According to r2SCAN+rVV10, a Pca2_1 HfO2 (111) slab in vacuum (5 cation layers) (polar c axis, 1 × (3 O → 2 N) per 45 Å² cell on each surface) (remark: not checked against measurements; the k-mesh can miss a band edge) has an electron affinity from the bulk CBM at the positive polar surface of 0.89 eV and a depth of the bulk conduction band minimum below the vacuum level of the negative polar face of 2.37 eV. At the r2SCAN+rVV10 level, a Pca2_1 Hf0.5Zr0.5O2 (111) slab in vacuum (2 cation layers) (c-axis polarization, alternating hafnium and zirconium planes, uptake of 4 H2O per face, negative face gaining 1 H⁺ from the positive face, both per 45 Å² cell) (remark: not checked against measurements; some molecules are loosely bound and turn easily; sensitive to the arrangement of H; the k-mesh can miss a band edge) shows a depth of the bulk conduction band minimum below the vacuum level of the negative polar face of 0.86 eV. According to one-shot HSE06 on r2SCAN+rVV10 orbitals and geometries, a Pca2_1 ZrO2 (001) slab in vacuum (3 cation layers) (polar axis: c, adsorbates: none) (remark: not checked against measurements; it may have no barrier to the lower form; only metastable; the k-mesh can miss a band edge) has an electron affinity from the bulk CBM at the positive polar surface of 1.43 eV and a depth of the bulk conduction band minimum below the vacuum level of the negative polar face of 3.68 eV. At the one-shot HSE06 on r2SCAN+rVV10 orbitals and geometries level, a self-standing CeO2(111) film of 5 cationic layers derived from the bulk Fm-3m fluorite structure (uncapped, lattice free to relax in plane, pre-relaxation areas) (remark: not checked against measurements; one-shot gaps come out too wide in this compound; the k-mesh can miss a band edge) shows an electron affinity measured from the bulk EC to the mean of the two surface vacuum levels of 2.83 eV. According to one-shot HSE06 on r2SCAN+rVV10 orbitals and geometries, an isolated slab of 6 cation layers cleaved from bulk rutile TiO2 (P42/mnm) along the (110) plane (2×1 cell, bare, doped with 1 N for O and 1 F for O per 38 Å² cell, dopants in the second cation layer) (remark: not checked against measurements; one-shot gaps come out too wide in this compound; the k-mesh can miss a band edge) has a χ (dopant-side surface) of 4.35 eV, a depth of the conduction band minimum below the vacuum level of the far face of 4.35 eV and a theoretical band gap (counting any surface states) of 3.81 eV. According to one-shot HSE06 on r2SCAN+rVV10 orbitals and geometries, an unsupported (101) nanosheet comprising 6 cationic layers of t-HfO2 (P42/nmc) (hkl for a 3.6 × 3.6 × 5.2 Å cell, bare, 2 × (Hf → In) and 1 V_O per 45 Å² cell, dopants mid-slab) (remark: not checked against measurements; the doped film is only metastable; the k-mesh can miss a band edge) has an electron affinity of the surface with the higher vacuum level of 2.75 eV. According to one-shot HSE06 on r2SCAN+rVV10 orbitals and geometries, a free-standing (101) film of 6 cation layers cut from anatase (I41/amd) TiO2 (2×1 cell, bare, doped with 2 Nd for Ti and 1 O vacancy per 39 Å² cell, dopants in the middle layers) (remark: not checked against measurements; one-shot gaps come out too wide in this compound; the k-mesh can miss a band edge; 4f levels left out) has an electron affinity of the surface with the higher vacuum level of 4.27 eV, an electron affinity (EA) on the lower-vacuum-level side of 3.80 eV and a theoretical band gap (counting any surface states) of 4.14 eV.